{"formula": "α-Al₂O₃ (0001) (hydroxylated, bridging OH: 15.3 nm⁻²)", "case": "surface O atom (bonded to H and Al, and to Si of the adsorbate; donating 2 H bonds to O; 0.3 Å above the adsorbate-free surface's top heavy atom) beside intact adsorbed SiH2I2, surface coverage 0.73 nm⁻²", "xc": "HSE06 ΔSCF on r²SCAN+rVV10 geometries", "remark": "its lab check passed, but had no case like this", "core-level O 1s binding energy (from the vacuum level of the adsorbate-free surface, calibrated to one measured line) [eV]": 536.82, "core-level O 1s binding-energy shift (relative to the substrate's own line) [eV]": 2.66}